Computed values

Ru₂TiNiAl₄ (P4mm, No. 99) by DFT-r2SCAN -> mean atomic volume 13.7 Å³/atom
Cs₂Ba₂AsSb (P4mm, No. 99) by DFT-r2SCAN -> B0 14 GPa
WV₃O₈ (Cmmm, No. 65), (001) in-plane biaxial strain of -1% by DFT-r2SCAN -> cell length a 6.410 angstrom, cell length b 6.501 angstrom, c-axis lattice parameter 5.889 angstrom, calculated density 6.288 g/cc, mean NN distance 1.917 angstrom, minimum first-shell coordination distance d_min of W 1.926 angstrom
TlSnGaF₆ (P3, No. 143) by r²SCAN+rVV10 -> mh* (harmonic average over directions) 2.897 mₑ
B3 beryllium telluride by r²SCAN+SOC -> mean atomic volume 22.6 Å³/atom
Na₂LaInSe₄ (P2/m, No. 10), keeping the Na₂LaBiSe₄ lattice by PET-MAD-S 1.6 (machine-learned potential) -> arithmetic mean of the Voigt and Reuss shear moduli 20.13 GPa, Hill-averaged Young's modulus 49.58 GPa, VRH Poisson's ratio 0.231, longitudinal wave speed cL in a polycrystal 3.535 km/s, transverse elastic wave velocity in the polycrystal 2.090 km/s, Debye characteristic temperature from elastic data 227.8 K
HfMoZr₂Si₄ (Pmmm, No. 47) by DFT-PBEsol -> mean atomic volume 16.5 Å³/atom
CrB-type niobium monoboride (Cmcm, No. 63), (001) in-plane biaxial strain of +2.25% by rSCAN -> D(E) averaged from about 0.2 eV below to about 0.2 eV above EF 0.253 states/eV per atom, mean Fermi velocity ⟨vF⟩ 5.788 10⁵ m/s, strain energy per atom 19.34 meV per atom, mean biaxial stress (tension positive) 11.72 GPa